Task: estimate the PET-MAD-S 1.6 (machine-learned potential) result for NbTa$_{4}$Se$_{4}$ (space group I4/m).
Answer: Debye temperature from elastic wave velocities 311.7 K

Q: What does DFT (PBEsol) give for the (10-10) surface of Li2TlAsI6 (space group R-3) (8.3 Å film)?
A: The ionization potential is 6.1 eV.

Task: estimate the B3LYP result for Cs4ZnAs2 (space group R-3m).
Answer: calculated largest eigenvalue gap in the neighborhood of the Fermi level 1.707 eV and calculated energy separation between the highest filled and lowest empty states 1.707 eV

Task: estimate the r2SCAN+SOC result for a neutral Ru monovacancy (VRu) (14-fold site) in Ru$_{4}$TaHf$_{3}$ (space group P4/mmm) (32-atom host supercell) (remark: doubtful).
Answer: N(E) within ~0.4 eV of E$_{F}$ 0.413 states/eV per atom

Q: What does r2SCAN meta-GGA give for Sb substituting for Ti (site 1 of 2) in Cu2Ti3O8 (space group C2/m) (1 in 6) (remark: not the ground state)?
A: The calculated largest eigenvalue gap in the neighborhood of the Fermi level is 0.690 eV and the calculated energy separation between the highest filled and lowest empty states is 0.000 eV.

Task: estimate the DFT (PBEsol) result for a neutral Ga monovacancy (VGa) (5-fold site) in Ga$_{6}$Sr (space group P4/mmm) (28-atom supercell, Ga-rich conditions).
Answer: formation energy E$_{f}$ 1.0 eV

Q: What does MACE-MPA-0 (machine-learned potential) give for Sc4Co2Cu (space group R-3m)?
A: The VRH shear modulus G is 26.26 GPa, the E$_{Hill}$ is 71.19 GPa, the elastic tensor component C$_{11}$ is 119.1 GPa, the elastic tensor component C$_{12}$ is 69.06 GPa, the elastic tensor component C$_{13}$ is 68.57 GPa and the elastic tensor component C$_{33}$ is 94.22 GPa.

Q: What does AM05 give for a La atom occupying a Ca lattice site (LaCa) in In$_{2}$CaGe$_{2}$ (space group P-3m1) (on 1 of 6 sublattice sites) (remark: doubtful: it includes the strain energy of another functional's geometry)?
A: The energy of substitution is -0.5 eV.